Simulation summary

When gaseous SiH2Me2 (name: dimethylsilane) is calculated with binary-encounter-Bethe (BEB) theory on G0W0 levels//ωB97X-D3(BJ) (remark: not checked against measurements), the ⟨σ_ion v⟩ for Maxwellian electrons at kT_e = 2 eV is 1.7e-16 m³/s, the ⟨σ_ion v⟩ for Maxwellian electrons at kT_e = 3 eV is 1.8e-15 m³/s, the ⟨σ_ion v⟩ for Maxwellian electrons at kT_e = 5 eV is 1.3e-14 m³/s and the ⟨σ_ion v⟩ for Maxwellian electrons at kT_e = 10 eV is 7.4e-14 m³/s. When the H3PO4-assisted SiF3-NHSi(OH)3 + H2O reaction (aqueous Si–N cleavage, silicon nitride cluster model) (3 further explicit waters, etchant at 1 mol/L, associative path) is calculated with LC-ωPBE-D3(BJ)/SMD//B3LYP-D4 (remark: this method missed its lab check; in ωB97M-V/SMD it lies below a neighboring minimum, so is no barrier from that side), the G_rel of the 4th TS (H transfer, 25 °C, zero at separated reactants) is -33.8 kJ mol⁻¹ and the Gibbs energy at 25 °C of transition state 5 (2 hydrogen transfers) with respect to the infinitely separated reactants is 14.5 kJ mol⁻¹. We ran rev-vdW-DF2 on atomic H adsorbed on Rh(211) precovered with 1.7 acac per nm² (1.78 nm² cell, acac: acetylacetonate) (remark: this method missed its lab check on clean surfaces) and found that its formation energy E_f with respect to gaseous H2 is -0.57 eV. We ran LAK on r²SCAN geometries on an O atom (bonded to 4 In; to 3 In without the defect; 3.93 Å from the defect) at an O vacancy (charge +2; the missing O was bonded to 2 In and 2 Zn; nearest metals Zn at 2.1 Å, In at 2.2 Å, In at 2.3 Å, Zn at 2.5 Å and Ga at 2.7 Å) in amorphous InGaZnO4 quenched at 3 K/ps (remark: such values missed their lab check; a learned potential made the glass; includes a lasting rearrangement of the glass) and found that its C_Q(¹⁷O) is 2.69 MHz. When a C vacancy near the SiO2/SiC (4H) interface on the polar faces, structure model 3 (0.7 Å into the 4H-SiC from interface 2, the C face, (000-1), of 4H-SiC against SiO2, at a site bonded to 4 Si) is calculated with HISS (remark: one site in one model; the defect moves or rebonds away from this site; includes a wider rearrangement of the stack; the same calculation in HSE06 missed its lab check), the U_eff (q = 0) is 6.37 eV and the U_eff (q = -1) is -2.47 eV. We ran TASK on N on O's site near the interface of amorphous HfO2 on amorphous InGaZn4O7 (4.0 Å into the amorphous InGaZn4O7 from interface 2, at a site bonded to 1 Ga + 2 Zn) (remark: one site in one model; the glass itself may hold the carrier; includes a wider rearrangement of the stack; not converged with the cell's size; an unsure charge correction; the same calculation in HSE06 missed its lab check) and found that its E(+5/+2) − E_V, with E_V of amorphous InGaZn4O7 is 0.72 eV. When the substitutional-interstitial Mn-O pair (Mn on the Ru site) in Ru (space group P6_3/mmc) (96-site supercell, 1.77 Å apart, sharing no host neighbours, O beside 3 Ru) is calculated with r²SCAN (remark: not checked against measurements; the functionals find different magnetic states), the E_b (positive if bound) is 0.908 eV. When the etch step (*O)SiCl3 + HCl(g) → *OH + SiCl4(g) (HCl breaking the last Si-O back bond; once the site has reacted with 1 HCl) on hydroxylated (0001) surface of α-quartz SiO2 with 9.7 geminal Si-OH groups per nm² (1.44 nm² cell) is calculated with transition-state theory on RPBE//r²SCAN+rVV10 (remark: r2SCAN+rVV10 missed its lab check on barriers; a higher saddle may lie on the way), the log10 of the reaction rate per free site in s⁻¹ from the gas phase at 1 Torr and 25 °C is -40.7, the log10 of the reaction rate per free site in s⁻¹ from the gas phase at 1 Torr and 250 °C is -22.4 and the log10 of the reaction rate per free site in s⁻¹ from the gas phase at 1 Torr and 600 °C is -12.5. We ran harmonic transition-state theory on r²SCAN+rVV10//rev-vdW-DF2 on the reaction Ru(EtCp)2* → Ru(cyclo[C(CHCH3)CHCHCHCH])(EtCp)* + H* on Al-terminated RuAl(100) precovered with 4.3 C2H5 per nm² (1.61 nm² cell) (remark: the same calculation in rev-vdW-DF2 missed its lab check on clean surfaces' barriers; may be too fast, as any rise to the separated fragments isn't counted) and found that its log10(k_1/s⁻¹), forward step, T = 200 °C is -4.3, its log10(k_1/s⁻¹), forward step, T = 300 °C is -1.4, its log10(k_1/s⁻¹), forward step, T = 400 °C is 0.7 and its common logarithm of the reaction probability per surface collision from the gas phase at 300 °C, layer blocking not included is -13.5. We ran HSE06 on r²SCAN+rVV10 geometries on Ho-doped polar orthorhombic HfO2 (Pca2₁) with Ho on 12.5% of cation sites and charge-compensating vacancies on 3.12% of O sites (stress-free, one quasi-random Hf28Ho4O62 cell, uniform polarization reversal with oxygen crossing the cation planes, through Pbcm) (remark: not checked against measurements) and found that its energy barrier for polarization reversal is 203.9 meV per formula unit. We ran PBEsol on HSE06 geometries on the Li–Au complex (Li_i–Au_Si) in diamond cubic Si (space group Fd-3m) (charge -1, spin 1/2, about C1 symmetry, nucleus: Si with 3 Si at 2.34 to 2.37 Å, 1 Au at 2.44 Å and 1 Li at 2.71 Å, with the most spin) (remark: the isotropic part lacks core polarization) and found that its ²⁹Si Fermi contact term is -120 MHz and its silicon-29 dipolar hyperfine coupling constant (A∥ − A_iso)/2 is -23.0 MHz. We ran r²SCAN+rVV10 on a surface O atom (bonded to H and 2 Hf; accepting an H bond from O, donating an H bond to Cl; 0.3 Å below the adsorbate-free surface's top heavy atom) beside reacted HCl (split into Cl (on Hf) and H (on O)) on amine-functionalized monoclinic HfO2(001) bearing 3.8 bridging NH2 and 3.8 bridging OH groups per square nanometer (coverage 0.95 per nm²) (remark: the surface is metastable, as it has a lower form; other products may be lower) and found that its bond length d(O-H) is 0.97 angstrom, its minimum bond distance r_min(O–Hf) is 2.15 angstrom, its maximum bond distance r_max(O–Hf) is 2.18 angstrom, its hydrogen-bond distance to the H of the donor O–H group is 1.66 angstrom and its hydrogen-bond distance from the donated H to the Cl acceptor is 2.25 angstrom.